Simulation summary

We ran DD-PBE0 on HSE06 geometries on the point defect Mo_Al in alpha-Al₂O₃ in R3̄c, #167 (charge 0, spin 3/2, about C3 symmetry, nucleus: O with 3 Al at 1.84 to 2.02 Å and 1 Mo at 2.08 Å, 2.08 Å from the atom with the most spin, mean of 3 alike) and found that its isotropic ¹⁷O hyperfine coupling a is -0.55 MHz, its axial ¹⁷O hyperfine coupling b (A∥ = a + 2b) is 1.51 MHz, its quadrupole coupling eQVzz/h of ¹⁷O is 2.44 MHz and its net spin on the atom (in its Voronoi cell) is 0.068 electrons.
When the Ti_Hf–Sn_Hf center in monoclinic HfO₂ (charge -1, spin 1/2, about C1 symmetry, nucleus: O with 3 Hf at 2.12 to 2.21 Å and 1 Ti at 2.19 Å, 2.19 Å from the atom with the most spin) is calculated with HSE06, the isotropic ¹⁷O hyperfine coupling a is 2.39 MHz, the axial ¹⁷O hyperfine coupling b (A∥ = a + 2b) is -1.85 MHz, the quadrupole coupling eQVzz/h of ¹⁷O is -0.63 MHz, the field-gradient asymmetry η is 0.53, the net spin on the atom (in its Voronoi cell) is 0.015 electrons and the net p spin on the atom (in its PAW sphere) is 0.001 electrons.